Simulation summary

1. trigonal NaPtO$_6$I in P312: r2SCAN hole mass (harmonic mean over directions) 3.434 m_e
2. ZrSnS2Se2 in P3m1: LDA hole mass (harmonic mean over directions) 0.296 m_e